Zinc substituting for palladium (Zn_Pd) (site 2 of 3) in Zr₃Pd₄ (R-3, No. 148) (1 out of 16) was studied in r²SCAN, where its energy of substitution equals 0.88 eV.
Within r²SCAN, bromine substituting for boron (Br_B) in AlB2-type VB₂ (1 out of 16) is found to have an energy of substitution of 9.94 eV.
Within MS1, chlorine substituting for selenium (Cl_Se) (3-fold site) in Cs₂BaCd₂Se₄ (C2/m, No. 12) (1 out of 12) (remark: doubtful: it includes the strain energy of another functional's geometry) is found to have an energy of substitution of 0.22 eV.
Within rMS-RPBEl, tantalum substituting for selenium (Ta_Se) in beta-GaSe (1 out of 16) (remark: doubtful: it includes the strain energy of another functional's geometry) is found to have an energy of substitution of 5.75 eV.